Formula	Functional	Remark	Thermochemical threshold E_th(0 K) [eV]
B(NH3) + F⁻ channel of DEA to gaseous BF(NH3)	B2GP-PLYP-D3(BJ)//ωB97X-D3(BJ)	not checked against measurements	3.89
the gas-phase dissociative ionization e⁻ + ZrOBr2 → ZrBr2 + O⁺ + 2 e⁻	CCSD(T)//ωB97X-D3(BJ)	not checked against measurements; a large triples correction	21.23
gas-phase electron-impact dissociative ionization ScCl + e⁻ → Cl⁺ + Sc + 2e⁻	PBE0-D3(BJ)//ωB97X-D3(BJ)	not checked against measurements; a ground state's spin is unsure	17.62
gas-phase dissociative ionization e⁻ + GeMeI2 → GeMeI + I⁺ + 2 e⁻	PBE0-D3(BJ)//ωB97X-D3(BJ)	not checked against measurements	12.00
the gas-phase dissociative ionization e⁻ + Rh(CO)(NH3) → Rh(CO) + NH3⁺ + 2 e⁻	ωB97M-V//ωB97X-D3(BJ)	not checked against measurements	11.37
SOBr + Br⁻ channel of DEA to gaseous SOBr2	B2GP-PLYP-D3(BJ)//ωB97X-D3(BJ)	not checked against measurements	-1.66
process e⁻ + Mo(NH2)4 → Mo(NH2)3 + NH2⁻ (dissociative attachment, gas phase)	ωB97M-V//ωB97X-D3(BJ)	not checked against measurements	2.34
the gas-phase dissociative ionization e⁻ + TiClI → TiCl + I⁺ + 2 e⁻	PBE0-D3(BJ)//ωB97X-D3(BJ)	not checked against measurements; includes a large, rough spin-orbit shift	13.92
the gas-phase ion-pair formation e⁻ + CFClBr2 → CClBr2⁺ + F⁻ + e⁻	ωB97M-V//ωB97X-D3(BJ)	not checked against measurements	9.01
gas-phase dissociative ionization e⁻ + Ta(OMe)4 → Ta(OMe)3⁺ + OCH3 + 2 e⁻	B2GP-PLYP-D3(BJ)//ωB97X-D3(BJ)	not checked against measurements	9.49
CCl2I⁺ + I + 2e⁻ channel in electron ionization of gaseous CCl2I2	ωB97M-V//ωB97X-D3(BJ)	-	9.33
HfF2⁺ + Cl + 2e⁻ channel in electron ionization of gaseous HfF2Cl	ωB97M-V//ωB97X-D3(BJ)	not checked against measurements	12.77